According to rSCAN, the (100) face of orthorhombic FeS2 (slab thickness = 11.0 Å) (remark: doubtful: it includes the strain energy of another functional's geometry) has a surface energy of 2.1 J/m².
According to HSE06 hybrid DFT, the (100) face of AuAl8 (space group I4/mmm, no. 139) (slab thickness = 8.5 Å) (remark: doubtful: it includes the strain energy of another functional's geometry) has a surface energy of 1.1 J/m².
According to r2SCAN meta-GGA, the (110) face of FeIrCo4 (space group Pmmm, no. 47) (slab thickness = 8.2 Å) (remark: not the ground state; doubtful: it includes the strain energy of another functional's geometry) has a surface energy of 2.1 J/m².
At the PET-MAD-S 1.6 (machine-learned potential) level, the (001) face of SrCuGe (space group P213, no. 198) (slab thickness = 9.7 Å) shows a surface energy of 0.9 J/m².
At the DFT (PBEsol) level, the (110) face of V4Mo4Cr (space group I4/mmm, no. 139) (slab thickness = 6.4 Å) shows a surface energy of 3.0 J/m².
At the PET-OMat-S (machine-learned potential) level, the (001) face of BaPdIn (space group C2/m, no. 12) (slab thickness = 11.4 Å) shows a surface energy of 0.3 J/m².
At the r2SCAN meta-GGA level, the (0001) face of Pd2Sn3 (space group P63/mmc, no. 194) (slab thickness = 19.5 Å) shows a surface energy of 0.9 J/m².
At the HSE06 hybrid DFT level, the (100) surface of CdSnZn2Te4 (space group I-4) (16.3 Å film) shows a surface energy of 0.2 J/m².
According to DFT (PBEsol), the (10-10) surface of TaReSi (space group P-62m) (5.9 Å film) has a surface energy of 3.0 J/m².
According to LAK, the (100) face of Pb4SnSSe4 (space group I4/m, no. 87) (slab thickness = 9.5 Å) (remark: doubtful: it includes the strain energy of another functional's geometry) has a surface energy of 0.2 J/m².
At the optB88-vdW level, the (010) face of LaIrZn (space group Pnma, no. 62) (slab thickness = 8.3 Å) (remark: doubtful: it includes the strain energy of another functional's geometry) shows a surface energy of 1.3 J/m².
At the r2SCAN meta-GGA level, the (110) face of Na3LiWO5 (space group P-1, no. 2) (slab thickness = 8.7 Å) shows a surface energy of 0.5 J/m².
At the r2SCAN+SOC level, the (010) surface of Sc3PTe (space group P21/m) (3.9 Å film) (remark: doubtful: it includes the strain energy of another functional's geometry) shows a surface energy of 1.1 J/m².
According to HSE06 hybrid DFT, the (001) surface of Li2O (space group Pnma) (11.7 Å film) has a surface energy of 0.6 J/m².
According to DFT (PBEsol), the (100) surface of ScHfTaO6 (space group P42nm) (9.6 Å film) has a surface energy of 1.2 J/m².
At the HSE06 hybrid DFT level, the (10-10) surface of Ca2Mg3Ir (space group P63/mmc) (15.3 Å film) (remark: doubtful: it includes the strain energy of another functional's geometry) shows a surface energy of 0.7 J/m².